First-principles data

r²SCAN+rVV10 predicts that layered perovskite Sr$_2$MoO$_4$ has a volume of 14.0 Å³/atom.
DFT-PBEsol gives B2 FeCo a phonon-limited resistivity at 300 K along the best direction of 2.44 μΩ cm, a mean spin polarisation of a current that phonons alone scatter of 94 %, a size of the mean spin polarisation of a current that phonons alone scatter of 94 % and a largest spin polarisation along any direction of a current that phonons alone scatter of 94 %.
DFT-HSE06 predicts that triclinic KH$_2$ClF$_6$ (P$\bar{1}$) has a calculated band gap of 5.62 eV.
r²SCAN+rVV10 gives hexagonal LiAuPo (P6$_3$/mmc) a density of 9.13 g/cm³, an energy above competing phases of 202 meV/atom, a cohesive energy of 2.92 eV/atom and a states at Fermi level of 0.05 per eV per atom.